Task: estimate the r2SCAN-D4/SMD//B3LYP-D4 with no outer waters and a literature proton hydration energy result for the aqueous equilibrium [MoO2(HPO4)(OH)(H2O)2]⁻ ⇌ [MoO3(HPO4)]²⁻ + 2 H2O + H⁺ (ligand, in any protonation state: phosphate) (remark: the same calculation in ωB97M-V/SMD missed its lab check; the method's mean absolute error on like measurements is 4.0 log units).
Answer: acid dissociation exponent at 25 °C 3.5

Task: estimate the optB88-vdW//rev-vdW-DF2 result for the reaction Ni(tmeda)Cl2* → Ni(CH3N(CH3)CH2CHN(CH3)CH3)Cl2* + H* on Ni/Si-terminated NiSi(010) (axes b < a < c) (tmeda: tetramethylethylenediamine) (remark: the same calculation in rev-vdW-DF2 missed its lab check; the surface itself rearranges; the path may rise further; a lower path, on which other bonds change too, may exist; it probably has a faster way to split; only an estimate, as no saddle converged; further bonds break past the saddle).
Answer: activation energy (Ea) relative to the adsorbed reactant state 1.48 eV and energy of the activated complex relative to the reactant in the gas phase -1.56 eV

Q: What does r2SCAN with HSE06 band edges give for phosphorus replacing oxygen (P_O) in cubic strontium titanium oxide (remark: a charge may not be stable; an unsure finite-size correction; the host's gap is unsure; this method missed its lab check)?
A: The (+7/+5) level relative to the valence band maximum is 2.39 eV and the (+7/+5) level's depth below the conduction band minimum is 0.94 eV.

Q: What does hybrid DFT (HSE06) give for interstitial cobalt (Co_i) in cubic boron arsenide (in the lowest-lying minimum on its diffusion path) (remark: not checked against measurements)?
A: The defect relaxation volume for q = 0 is 8.0 Å^3.

Q: What does binary-encounter-Bethe (BEB) theory on G0W0 levels//ωB97X-D3(BJ) give for gaseous Ir(C2H4)2 (name: bis(ethylene)iridium) (remark: not checked against measurements)?
A: The ⟨σ_ion v⟩ for Maxwellian electrons at kT_e = 2 eV is 1.4e-15 m³/s, the ⟨σ_ion v⟩ for Maxwellian electrons at kT_e = 3 eV is 8e-15 m³/s, the ⟨σ_ion v⟩ for Maxwellian electrons at kT_e = 5 eV is 3.9e-14 m³/s and the ⟨σ_ion v⟩ for Maxwellian electrons at kT_e = 10 eV is 1.7e-13 m³/s.

Q: What does BEEF-vdW on rev-vdW-DF2 geometries give for an ordered monolayer of the amine C18H39N (R-NH2 → RNH2*, R = octadecyl) on bare RuO2(110) (2.55 molecules per nm², 1 per cell) (remark: not checked against measurements; r2SCAN+rVV10's magnetism here may be an artefact; without spin, though the layer may be magnetic)?
A: The grafting energy per molecule from the vapour onto the ungrafted surface (favourable when negative) is -2.74 eV.

Q: What does DFT (r2SCAN) give for zirconium at the coincidence-lattice interface between the (001) faces of Cu and TiN (substitutional at the most loosely packed Cu site, 0.83 nm² per solute, 13:9 supercell matching, rotation 33.7°, in-plane strain in TiN of 1.5% and 1.5%) (remark: not checked against measurements; an idealized interface, with no sites tried inside the TiN)?
A: The ΔE_seg (bulk Cu substitutional reference, negative = exothermic segregation) is -1.46 eV.

Task: estimate the ωB97X-D3(BJ) result for the gas-phase conversion of Hf(CH3O)(OH)3 to Hf(OH)4 via protonolysis by H2O with release of CH3OH.
Answer: activation entropy at 298 K and 1 bar relative to the separated reactants on the singlet surface -176.1 J/(mol K) and zero-point energy correction to the activation enthalpy from separated reactants (singlet pathway) 5.0 kJ/mol

Task: estimate the DFT (r2SCAN) result for lanthanum replacing zirconium neighboring aluminum replacing zirconium (La_Zr–Al_Zr) in ordered Hf0.5Zr0.5O2 in Pc (defect with net charge -2 in the polar orthorhombic polymorph, (001) planes occupied alternately by hafnium and zirconium) (remark: such values missed their lab check).
Answer: initial-state ΔBE(O 1s) vs. defect-free crystal (single atom at r = 1.2 Å from defect center) -0.75 eV, initial-state ΔBE(O 1s) vs. defect-free crystal (single atom at r = 1.8 Å from defect center) -0.15 eV, initial-state ΔBE(O 1s) vs. defect-free crystal (single atom at r = 2.2 Å from defect center) -0.45 eV, initial-state ΔBE(O 1s) vs. defect-free crystal (single atom at r = 2.7 Å from defect center) -0.46 eV, initial-state ΔBE(O 1s) vs. defect-free crystal (single atom at r = 2.8 Å from defect center) -0.50 eV and ΔEB(O 1s) relative to the perfect crystal (initial state, mean of 2 atoms 2.9 Å from the defect centre) -0.38 eV

Q: What does hybrid DFT (HSE06) give for selenium replacing phosphorus (Se_P) in zinc-blende boron phosphide in F-43m (remark: a further charge may be stable; this method missed its lab check)?
A: The highest thermodynamically stable charge state is 1 e and the lower limit of the stable charge states is 0.00 e.

Task: estimate the binary-encounter-Bethe (BEB) theory on G0W0 levels//ωB97X-D3(BJ) result for gaseous Ni(acac)2 (name: bis(acetylacetonato)nickel) (remark: not checked against measurements; a ground state's spin is unsure; spin-contaminated).
Answer: total electron-impact ionization cross section at 10 eV 0.539 Å², total electron-impact ionization cross section at 12 eV 1.77 Å², total electron-impact ionization cross section at 15 eV 4.59 Å², total electron-impact ionization cross section at 20 eV 11.7 Å², total electron-impact ionization cross section at 30 eV 22.5 Å² and total electron-impact ionization cross section at 50 eV 32.3 Å²

Task: estimate the DD-PBE0 on HSE06 geometries result for W on Al's site in wurtzite AlN in P63mc (charge -1, spin 2, about Cs symmetry, nucleus: Al with 4 N at 1.83 to 1.90 Å, 3.32 Å from the atom with the most spin, mean of 2 alike) (remark: sensitive to the k-mesh).
Answer: ²⁷Al nuclear quadrupole coupling constant (NQCC) -3.67 MHz and spin density integrated over the atom's Voronoi cell 0.024 electrons

Q: What does HSE06 on r2SCAN+rVV10 geometries give for a free-standing (110) film of 6 cation layers cut from tetragonal (P42/nmc) ZrO2 (indexed on a 3.6 × 3.6 × 5.2 Å cell, with 2 HCl taken up on each face per 26 Å² cell) (remark: not checked against measurements; the bare film is only metastable; it may have no barrier to the lower form; only metastable)?
A: The reaction energy per HCl taken up by the bare film (negative if exothermic) is -1.397 eV.

Task: estimate the rev-vdW-DF2//r2SCAN+rVV10 result for the removal of one surface atom as H2O(g) on rearranged configuration of a-SiO2 with free surface OH after HF adsorption at 2.8 molecules/nm² (lateral cell area of 1.45 nm²) (remark: not checked against measurements; a rebuilt layer, which a real surface needn't reach; an upper bound; one patch of a glass that a learned potential made).
Answer: lowest removal energy found among the sites, with any ligands supplied by the surface 0.85 eV

Task: estimate the HSE06 (partly with r2SCAN force constants) + T-matrix and Boltzmann transport result for a substitutional iodine dopant (I_C) in diamond (carbon) (charge state +2, 1 unpaired electron, free-carrier scattering neglected) (remark: the same calculation in r2SCAN missed its lab check on dopants that give free carriers; leaves out scattering by the defect's spin or reorientation; from a small supercell, whose images affect the defect strongly).
Answer: phonon thermal conductivity at 300 K and a defect density of 1 × 10¹⁷ cm⁻³ 2560 W m-1 K-1, 300 K lattice thermal conductivity at a defect density of 1E18 cm-3 2250 W m-1 K-1, κ_lat(300 K) at a defect concentration of 1×10¹⁹ cm⁻³ 1270 W m-1 K-1 and kph (300 K, defect conc. 1e20 cm⁻³) 346 W m-1 K-1

Task: estimate the DFT (r2SCAN) result for an O vacancy holding one H (charge -1; with two electrons trapped on metals) in amorphous InGaZnO_x (In/Ga/Zn molar ratio 1/1/2) (remark: not checked against measurements; a learned potential made the glass; with the core hole its sign may differ; most sites may ionize in a larger cell; some sites include a lasting rearrangement of the glass; most sites are probably less stable than at charge +1).
Answer: scatter (1σ) of the initial-state O 1s binding-energy shift among 29 sites, each averaged over the O within 4 Å of the defect, relative to the same atoms without it 0.10 eV